DFT results

Crystal & Space group & Case & Functional & Remark & Result & measured \\
\hline
Li$_2$MgZrSeS$_3$ & Pm & - & DFT-PBEsol & - & longitudinal wave velocity of the polycrystalline aggregate 5.357 km/s; transverse wave speed c$_T$ in a polycrystalline solid 3.148 km/s; θ$_D$ from elastic constants 396.4 K & - \\
(11-20)-oriented Ba$_2$Pd$_6$SiAs surface & R-3m & 10.0-Å-thick slab & DFT-HSE06 & doubtful: it includes the strain energy of another functional's geometry & surface energy γ 0.8 J/m^2 & - \\
MgScRhPt & F-43m & Vac$_\text{Pt}^{0}$, calculated in a cell of 32 atoms & DFT-HSE06 & - & D(E) averaged from about 0.4 eV below to about 0.4 eV above E$_F$ 0.358 states/eV per atom & - \\
Nb$_2$Si$_3$C$_5$ & P3m1 & Ge$_\text{C}$ (site 3 of 5), 1 out of 20 & DFT-r2SCAN & - & substitutional energy 3.0 eV & - \\
DyVO4 & I41/a & (001) surface, 5.6 Å film & DFT-PBEsol & - & work function φ 5.8 eV & - \\
CuAu-ordered CuInS2 & P-4m2 & Pt substituting for In, 1 in 8 & DFT-HSE06 & doubtful: the moment doesn't fit the electron count, so bands are partly filled on this k-mesh & calculated maximum gap around the Fermi energy 0.352 eV; calculated energy gap between occupied and unoccupied states 0.000 eV; total spin moment per cell 1.247 μB; maximum local spin moment 0.681 μB & undoped CuInS2 (chalcopyrite, I-42d): band gap 1.5 eV (298 K) \\
CoI2O6 & P21 & S substituting for O (site 1 of 6), 1 in 24 & DFT-PBEsol & - & substitutional energy 2.2 eV & - \\
(110)-oriented Hf$_2$MoPtSi$_2$ surface & Pmc2$_1$ & 10.1-Å-thick slab & SCAN+rVV10 & - & work function φ 4.8 eV & - \\
PtAg$_2$Cu$_5$ & Cm & - & DFT-r2SCAN & - & lattice parameter along the a axis 4.674 Å; unit cell dimension b 2.708 Å; length of lattice vector c 17.22 Å; crystal density 11.14 g cm⁻³; mean nearest-neighbor separation 2.592 Å; mean Pt–neighbor distance (12 nearest neighbors) 2.744 Å & - \\
(10-10)-oriented Mg$_6$MnGa$_2$ surface & P-62m & 6.9-Å-thick slab & DFT-HSE06 & not the ground state & calculated band gap E$_g$ 0.0 eV & - \\
Al2CS & I-42d & (110) surface, 10.6 Å film & HISS & - & VBM depth below vacuum 6.0 eV & - \\
Sc3HfC2Sb2 & P3m1 & (11-20) surface, 5.1 Å film & DFT-PBEsol & - & D(E) averaged from about 0.2 eV below to about 0.2 eV above E$_F$ 0.575 states/eV per atom & - \\
(100)-oriented In$_5$PAs$_2$Sb$_2$ surface & I-4m2 & 6.6-Å-thick slab & DFT-PBEsol & doubtful: the gap is so narrow that the bands may be crossed or inverted & calculated band gap E$_g$ 0.1 eV & - \\
(100)-oriented Ca$_6$ZnAl surface & I4/mmm & 5.3-Å-thick slab & WC & - & work function φ 1.9 eV & - \\
cesium lead iodide dibromide & Cmc2$_1$ & - & PET-OMAD-S (machine-learned potential) & - & transverse wave speed c$_T$ in a polycrystalline solid 1.007 km/s; θ$_D$ from elastic constants 98.65 K & - \\
(001)-oriented ScPdP surface & Pnma & 11.2-Å-thick slab & DFT-r2SCAN & - & work function φ 3.1 eV & - \\
(10-10)-oriented SrMgAl$_4$ surface & P6/mmm & 8.0-Å-thick slab & PET-OMat-S (machine-learned potential) & - & surface energy γ 0.9 J/m^2 & - \\
Au$_5$InGe & P4/mmm & Zn$_\text{In}$, 1 out of 4 & DFT-HSE06 & doubtful: it includes the strain energy of another functional's geometry & substitutional energy 0.1 eV & - \\
Pt2Te3 & R-3m & Sn substituting for Pt (next to 6 Te), 1 in 16 & DFT-r2SCAN & - & D(E) averaged from about 0.4 eV below to about 0.4 eV above E$_F$ 0.313 states/eV per atom & - \\
CuAg2PTe4 & I-4, No. 82 & neutral missing Ag atom (VAg) (site 2 of 2), 32-atom host supercell & DFT (LDA) & - & calculated energy gap between occupied and unoccupied states 0.000 eV & - \\
wurtzite cadmium telluride & - & Si$_\text{Te}$, 1 out of 18 & SOGGA & doubtful: it includes the strain energy of another functional's geometry & substitutional energy 3.1 eV & - \\
LaNiAu2 & Cmcm & (110) surface, 11.5 Å film & r²SCAN+rVV10 & - & surface energy γ 1.5 J/m^2 & - \\
(110)-oriented ScZrZn$_2$ surface & Fm-3m & 4.7-Å-thick slab & DFT (LDA) & - & calculated band gap E$_g$ 0.0 eV & - \\
ScZr$_2$N$_3$ & - & (10-10)-oriented film, roughly 11 Å in thickness, corresponding to a {211} face of the cubic parent & BEEF-vdW & - & D(E) averaged from about 0.2 eV below to about 0.2 eV above E$_F$ 0.407 states/eV per atom & - \\
Ti$_4$ZnN$_2$ & Cmcm & Zn$_\text{Ti}^{0}$ (14-fold site), calculated in a cell of 42 atoms & vdW-DF3-opt1 & - & D(E) averaged from about 0.4 eV below to about 0.4 eV above E$_F$ 0.498 states/eV per atom & - \\
YRh3P & I4mm & - & DFT-PBEsol & doubtful: the average over energy may be far from the value at the Fermi level itself, and can even change the other way & D(E) averaged from about 0.4 eV below to about 0.4 eV above E$_F$ 0.627 states/eV per atom & - \\
CdZn$_2$STe$_2$ & Cm & - & DFT-HSE06 & - & lattice parameter along the a axis 7.428 Å; unit cell dimension b 4.289 Å; length of lattice vector c 10.45 Å; crystal density 5.291 g cm⁻³; mean nearest-neighbor separation 2.535 Å; mean Te–neighbor distance (4 nearest neighbors) 2.668 Å & - \\
(110)-oriented InSn$_2$Te$_4$ surface & I-42d & 11.1-Å-thick slab & WC & - & work function φ 4.4 eV & - \\
δ-molybdenum mononitride & P6$_3$mc & - & DFT-PBEsol & - & D(E) averaged from about 0.4 eV below to about 0.4 eV above E$_F$ 0.402 states/eV per atom & - \\
wolframite-type GaTaO4 & P2/c & Bi substituting for Ta, 1 in 8 & DFT-r2SCAN & - & substitutional energy 8.1 eV & - \\
FePd$_2$Cu & I4/mmm & - & PET-OMat-S (machine-learned potential) & - & bulk modulus K 156 GPa & - \\
InAuAs2 & C2/m & (010) surface, 7.4 Å film & HISS & - & D(E) averaged from about 0.2 eV below to about 0.2 eV above E$_F$ 0.310 states/eV per atom & - \\